Computed values

formula  space group  system  method  remark  result
orthorhombic barium cuprate  #51  -  MACE-MPA-0 (machine-learned potential)  -  Debye temperature Θ<sub>D</sub> from the average sound velocity 303.4 K
LiAlMn₄Se₈  F4̄3m  -  WC  not the ground state  net magnetization 1.09 μ_B/atom
orthorhombic InAu<sub>3</sub>  #59  +0.8% uniaxial strain along [100]  GGA-PBEsol  -  electronic density of states near the Fermi level (within about 0.2 eV) 0.315 states/eV per atom; strain energy per atom 0.204 meV/atom; stress along the uniaxial loading direction (positive for tension) 0.423 GPa
L12 Fe<sub>3</sub>Pd  -  no spin  r2SCAN+rVV10  -  electronic density of states near the Fermi level (within about 0.4 eV) 1.827 states/eV per atom